According to r²SCAN with independent particles and HSE06's gap, at 589 nm, Hg2Ta2O7 in Fd-3m (gap: HSE06, wavelength: 589, thickness: 500) has a refractive index at 589 nm (for photon energies below the direct gap) of 2.44 and a birefringence Δn at 589 nm for a photon energy below the direct gap of 0.000. At the r²SCAN+U with independent particles and HSE06's gap, at 589 nm level, Na2Ca6Mn8Si15H3O42(BO3) in P1 (gap: HSE06, wavelength: 589, thickness: 500) shows a refractive index at 589 nm (for photon energies below the direct gap) of 1.72 and a birefringence Δn at 589 nm for a photon energy below the direct gap of 0.034. According to r²SCAN with independent particles and HSE06's gap, at 589 nm, triclinic Al2Si2B2O10N2PH in P1 (gap: HSE06, wavelength: 589, thickness: 500) has a refractive index at 589 nm (for photon energies below the direct gap) of 1.61 and a birefringence Δn at 589 nm for a photon energy below the direct gap of 0.090. At the r²SCAN+U with independent particles and HSE06's gap, at 589 nm level, Cs6InGaNb8W8O48 in P1 (gap: HSE06, wavelength: 589, thickness: 500) shows a refractive index at 589 nm (for photon energies below the direct gap) of 2.28 and a birefringence Δn at 589 nm for a photon energy below the direct gap of 0.063. According to r²SCAN+rVV10 with independent particles and HSE06's gap, at 589 nm, monoclinic In2KCsF6 in Pc (gap: HSE06, wavelength: 589, thickness: 500) has a refractive index at 589 nm (for photon energies below the direct gap) of 1.66 and a birefringence Δn at 589 nm for a photon energy below the direct gap of 0.016. At the r²SCAN with independent particles and HSE06's gap, at 589 nm level, orthorhombic AlP in Pbca (gap: HSE06, wavelength: 589, thickness: 500) shows a refractive index at 589 nm (for photon energies below the direct gap) of 2.87 and a birefringence Δn at 589 nm for a photon energy below the direct gap of 0.049. According to r²SCAN with independent particles and r²SCANh's gap, at 589 nm, monoclinic Hf22UMgO24N16 in Pm (gap: own, wavelength: 589, thickness: 500) has a refractive index at 589 nm (for photon energies below the direct gap) of 2.28 and a birefringence Δn at 589 nm for a photon energy below the direct gap of 0.188. According to r²SCAN with independent particles and HSE06's gap, at 589 nm, tetragonal Sn2GeO6 in P42/mnm (gap: HSE06, wavelength: 589, thickness: 500) has a refractive index at 589 nm (for photon energies below the direct gap) of 1.97 and a birefringence Δn at 589 nm for a photon energy below the direct gap of 0.072. According to r²SCAN with independent particles and G0W0's gap, at 589 nm, monoclinic CsGa4O4H3F8 in Cm (gap: G0W0, wavelength: 589, thickness: 500) has a refractive index at 589 nm (for photon energies below the direct gap) of 1.46 and a birefringence Δn at 589 nm for a photon energy below the direct gap of 0.016. At the r²SCAN with independent particles and HSE06's gap, at 589 nm level, SnO(SO4) in Pnma (gap: HSE06, wavelength: 589, thickness: 500) shows a refractive index at 589 nm (for photon energies below the direct gap) of 1.70 and a birefringence Δn at 589 nm for a photon energy below the direct gap of 0.039. According to r²SCAN with independent particles and HSE06's gap, at 589 nm, NaCa6GdF16 in P-6m2 (gap: HSE06, wavelength: 589, thickness: 500) has a refractive index at 589 nm (for photon energies below the direct gap) of 1.51 and a birefringence Δn at 589 nm for a photon energy below the direct gap of 0.038. At the r²SCAN with independent particles and r²SCANh's gap, at 589 nm level, monoclinic PdGe11O24 in C2 (gap: own, wavelength: 589, thickness: 500) shows a refractive index at 589 nm (for photon energies below the direct gap) of 2.13 and a birefringence Δn at 589 nm for a photon energy below the direct gap of 0.061. At the r²SCAN with independent particles and HSE06's gap, at 589 nm level, monoclinic ZnSCl2 in C2 (gap: HSE06, wavelength: 589, thickness: 500) shows a refractive index at 589 nm (for photon energies below the direct gap) of 1.77 and a birefringence Δn at 589 nm for a photon energy below the direct gap of 0.139.